Simulation summary

* the reaction AlCpCl* → Al(Cp)* + Cl* on Al/Cu-terminated η2-CuAl(001) (axes b < c < a): harmonic transition-state theory on optB88-vdW//rev-vdW-DF2 (remark: the same calculation in rev-vdW-DF2 missed its lab check on barriers) log10 of the rate constant of the forward reaction in s⁻¹ at 200 °C 10.0, log10 of the rate constant of the forward reaction in s⁻¹ at 300 °C 10.4, log10 of the rate constant of the forward reaction in s⁻¹ at 400 °C 10.8, 300 °C reverse rate constant per site at unit coverages, log10(k/s⁻¹) 9.9
* zirconium disilicide (ZrSi2) (space group Cmcm, #63), unsupported Ø 0.93 nm nanowire with [100] axial orientation, made, 15 atoms/cell, cell formula Zr5Si10: DFT (r2SCAN) (remark: partly reconstructed from the ideal cut; magnetic here, unlike the bulk, perhaps spuriously; its moments gain little, and may vanish with more k-points) density of states at the Fermi level 0.350 states/(eV atom)
* a shorted capacitor of wurtzite Al0.86Sc0.14N (0001) between W-ended WN(0001) electrodes, 8 cation planes thick, ordered alloy with zigzag chains of the rarer cation, NiAs-type WN strained to fit the film, abrupt single-domain model: RPBE on r2SCAN+rVV10 geometries (remark: not checked against measurements) E⊥ in the film (normal to the film plane, negative if opposing P) 4.2 MV/cm
* extra cobalt atom in compacted amorphous SiO2, mean of per-cell minimum-energy sites: r2SCAN+rVV10 on r2SCAN geometries (remark: not checked against measurements; the glass is a bond-switching model) charge-state transition level (2+/+) referenced to the VBM 2.13 eV, charge-state transition level (+/0) referenced to the VBM 3.89 eV, charge-state transition level (0/-) referenced to the VBM 4.77 eV
* non-crystalline Na2Si2O5, one He atom, most favorable site in one cell, center to nearest glass atom 2.87 Å before insertion, shortest contact after insertion 2.87 Å for He–Na: PBE0-D3(BJ) on r2SCAN+rVV10 geometries (remark: not checked against measurements; a learned potential made the glass) E_sol (vs. free gas, < 0 if bound) -0.05 eV
* aqueous Si-N scission with H3PO4 as the etching species (SiF3-NHCH3 cluster for SiCN), 3 additional explicit water molecules, 1 M etchant, associative mechanism: PBE0-D3(BJ)/SMD//B3LYP-D4 (remark: this method missed its lab check) complexation free energy at 25 °C (reactant complex minus separated reactants) 25.9 kJ/mol, ΔG for forming the first intermediate, an adduct, from the separate reactants at 25 °C 10.1 kJ/mol, ΔG‡ of TS2 (2 H transfers) measured from the separated reactants at 25 °C 11.9 kJ/mol, Gibbs energy ΔG of the 2nd intermediate (addition complex) relative to the infinitely separated reactants at 25 °C -47.9 kJ/mol, ΔG(isolated reactants → TS3) at 25 °C with the Si-O bond forming in TS3 -27.6 kJ/mol, Gibbs free energy change for forming the third intermediate (adduct) from the isolated reactants at 25 °C -58.8 kJ/mol
* non-crystalline In-Zn oxide of metal composition In:Zn = 2:1, O atom (bonded to 4 In; 3.52 Å from the defect) at an O vacancy holding two H (charge +2; as one H on metal and a hydroxyl; the missing O was bonded to 2 In and 2 Zn; nearest metals Zn at 2.2 Å, In at 2.2 Å, Zn at 2.3 Å, In at 2.6 Å and In at 2.9 Å): LAK on r2SCAN geometries (remark: such values missed their lab check; a learned potential made the glass; includes a lasting rearrangement of the glass) ¹⁷O C_Q 1.61 MHz
* low-k organosilicate glass (SiCOH) with a 1:1 CH3:Si ratio (Si22C22O33H66 supercell), one Kr atom, at the limiting aperture of a single model cell, centered 1.75 Å from the closest atom of the undeformed glass, with a nearest contact of 2.79 Å from diffusant Kr to network H: rev-vdW-DF2 on r2SCAN+rVV10 geometries (remark: not checked against measurements; the glass is a bond-switching model; the barrier is only a lower bound for its path; one of the path's saddles is unconfirmed, so the barrier may be too low) gas permeation barrier, taken as the maximum insertion energy along the easiest path through the glass with respect to the free gas 0.28 eV, migration barrier from the lowest-energy site to the highest saddle point on the most favorable path through the glass 0.42 eV
* the reaction 1/2 [RuCl2(CO)3]2(g) + H2O(g) → Ru(s) + CO2(g) + 2 CO(g) + 2 HCl(g): RPBE//rev-vdW-DF2 (remark: this method missed its lab check, putting depositions too far uphill) electronic contribution to the reaction energy 1.94 eV, ΔG at 200 °C with each gas at 1 bar -0.67 eV, ΔG at 300 °C with each gas at 1 bar -1.14 eV, ΔG at 400 °C with each gas at 1 bar -1.61 eV
* wurtzite aluminium nitride, N-N pair (N_i–N_i), charge +1, spin 1/2, about C1 symmetry, nucleus: N with 2 N at 1.34 to 1.39 Å and 1 Al at 1.78 Å, part of the defect, 1.34 Å from the atom with the most spin: r2SCAN on HSE06 geometries (remark: in a test radical the isotropic part was over 25% off the all-electron value) ¹⁴N isotropic hyperfine coupling constant 26.1 MHz, dipolar hyperfine coupling T of ¹⁴N (A∥ = A_iso + 2T) 19.5 MHz
* non-crystalline In-Zn oxide of metal composition In:Zn = 1:3, O atom (bonded to 1 In and 3 Zn; 3.58 Å from the defect) at interstitial H (charge -1; as a hydroxyl; nearest metals Zn at 2.5 Å, In at 2.5 Å, Zn at 2.6 Å, In at 2.7 Å and Zn at 2.7 Å): LAK on r2SCAN geometries (remark: such values missed their lab check; a learned potential made the glass; it may ionize in a larger cell; metals trap two of the electrons, and in HSE06 such forms are almost never as stable as charge +1) ¹⁷O C_Q -1.92 MHz
* α-Al2O3 (space group R-3c), Hf on Al's site next to Hf on Al's site, charge +1, spin 1/2, about D3 symmetry, nucleus: Al with 6 O at 1.84 to 1.97 Å, 3.27 Å from the atom with the most spin, mean of 6 alike: r2SCAN on HSE06 geometries e²qQ/h of ²⁷Al 2.17 MHz, net spin within the atom's Voronoi cell 0.000 electrons
* elementary step AlH(CH3)2* → AlH(CH3)* + CH3* on the Al/Ir termination of IrAl(110) in the presence of 15.6 preadsorbed Ir atoms/nm², periodic surface cell of 1.02 square nanometres: harmonic transition-state theory on optB88-vdW//rev-vdW-DF2 (remark: the same calculation in rev-vdW-DF2 missed its lab check on clean surfaces' barriers; further bonds break past the saddle) log10 of the reaction probability per gas-surface collision at 300 °C 0.0
* Si-terminated HfSi(210) slab with SiBr2 adsorbed (bulk axes b < c < a): rev-vdW-DF2 (remark: this method missed its lab check on binding energies; some starts fell apart, so it may be short-lived) harmonic-oscillator adsorption free energy at 10 Pa, 200 °C -1.59 eV, harmonic-oscillator adsorption free energy at 10 Pa, 300 °C -1.33 eV, harmonic-oscillator adsorption free energy at 10 Pa, 400 °C -1.07 eV
* zinc-blende indium(III) phosphide, Ga interstitial (Ga_i), in the energetically most favorable arrangement on its migration route: hybrid DFT (HSE06) (remark: the same calculation in r2SCAN missed its lab check) one third of the trace of the isotropic elastic dipole tensor, Tr(P)/3, in the +1 charge state with the Fermi energy at the valence-band edge (positive if the defect expands the lattice) 9.4 eV
* substitutional Cl at the O site in a-InGaZnO with In:Ga:Zn = 10:1:1, O site with d(O–Ga) = 1.84 Å and d(O–In) = 2.04, 2.14 Å in the defect-free cell: DD-PBE0 (remark: a learned potential made the glass; not checked against measurements; one site in one model; includes a lasting rearrangement of the glass) Fermi level, counted upwards from the conduction band minimum, at which the ion takes two electrons and parts into a neutral O vacancy and a distant ion (charge +1) 0.07 eV
* non-crystalline Ga-Zn oxide of metal composition Ga:Zn = 1:1, Zn atom (with a share of the trapped electrons; neighbours O at 1.95, 2.09 and 2.14 Å; H at 2.18 Å; nearest metal Ga at 2.47 Å; 2.08 Å from the defect) at an O vacancy holding one H (charge -1; as H on metal; the missing O was bonded to 2 Ga and 1 Zn; nearest metals Ga at 1.9 Å, Zn at 2.1 Å, Ga at 2.6 Å, Zn at 3.0 Å and Zn at 3.1 Å): r2SCAN ΔSCF (remark: not checked against measurements; a learned potential made the glass; metals trap two of the electrons; without the cell's charged background, about 0.2 eV higher per unit of positive charge) EB(Zn 2p) − ⟨EB(Zn 2p, defect-free film)⟩ -0.02 eV
* amorphous mixed oxide of indium, gallium and zinc in the atomic proportions 1:3:2, Ga atom (bonded to 4 O; 3.78 Å from the defect) at interstitial H (charge -1; as H on metal; nearest metals Zn at 1.6 Å, Ga at 1.9 Å, Ga at 2.7 Å, Zn at 2.7 Å and Zn at 3.6 Å): DFT (r2SCAN) (remark: such values missed their lab check; a learned potential made the glass; usually not the lowest form at this charge) ⁷¹Ga NMR quadrupolar coupling parameter C_Q 6.7 MHz, quadrupole asymmetry parameter η 0.85
* a-Si3N4 (4.3 F nm⁻², 4.3 NH nm⁻²), etch step (*N)2(*NH)SiF + HF(g) + H2O(g) → (*N)2SiF2···*NH2 + H2O(g) (HF adding across the Si-N back bond (to *NH), with H2O as the proton's relay), Si site, starting neighbours F 1.59 Å, N 1.69 Å, N 1.80 Å, N 1.84 Å, 1.16 nm² surface cell: r2SCAN+rVV10 (remark: one patch of a glass that a learned potential made; one site of one small amorphous model; the surface is metastable, as it has a lower form) energy of the highest occupied state of the initial slab, referenced to vacuum -6.24 eV, E_LUMO − E_vac of the slab before reaction -2.20 eV
* dissociation of SiBr2* into SiBr* and Br* on the Si-terminated NbSi2(10-12) surface precovered with 15.6 Si atoms/nm², periodic surface cell of 1.53 square nanometres: rev-vdW-DF2 (remark: this method missed its lab check on clean surfaces' barriers; the layer has a lower arrangement that the search missed; the surface itself rearranges; the layer is metastable) transition-state energy relative to the gas-phase reactant -2.18 eV, transition-state energy relative to that on the clean surface, both referenced to the gas phase -0.13 eV
* Ta single adatom on graphene, 3% biaxial stretch: DFT (PBEsol) (remark: the same calculation in r2SCAN+rVV10 missed its lab check on metal adatoms; a closer site of lower spin may have been missed) ΔE_ads from the free atom (negative = exothermic) -2.593 eV
* β-Ga2O3 (space group C2/m), vanadium (V, which isn't a vacancy) on Ga's site, charge 0, spin 1, on the Ga site with 6 O at a mean 2.00 Å, about Cs symmetry, nucleus: Ga with 4 O at 1.83 to 1.86 Å, 3.43 Å from the atom with the most spin, mean of 2 alike: hybrid DFT (HSE06) (remark: the isotropic part lacks core polarization) isotropic hf interaction constant a of ⁶⁹Ga 6.14 MHz, ⁶⁹Ga anisotropic hyperfine parameter b (A∥ = a + 2b) 0.61 MHz
* Si0.5Ge0.5(100) surface with OH on the dimer Si and H on the dimer Ge, in a zigzag pattern along each row, band of the Si-O stretch of OH bonded to Si (mixed with the bend of OH bonded to Si; motion of the slab's own bonds; the higher in wavenumber of 2 such; 2 modes per cell) at the reacting site before the step O-H* + SiMe3(NMe2) → O-SiMe3* + HNMe2, slab model with a cell area of 1.2 nm²: DFT (PBEsol) (remark: one random arrangement of the alloy) average interatomic distance in the bonds that stretch 1.670 angstrom
* near-interface Si dangling bond backed by three O, SiO2 on Si0.75Ge0.25(001) strained to Si, 3.6 Å into the amorphous SiO2 from interface 2, total charge 0, reaction: Si-H + NH3 → Si-NH2 + H2: RPBE (remark: one path at one site in one model; the reactants have a lower arrangement; not checked against measurements) energy of the reaction's starting structure, taking the isolated uncharged passivated site plus NH3 in vacuum as zero 0.67 eV